DFT results

We ran rev-vdW-DF2 on ordered Ta₀.₅Nb₀.₅N (space group Imm2, No. 44) (+3% biaxial strain in the (001) plane) and found that its theoretical band gap is 0.3 eV.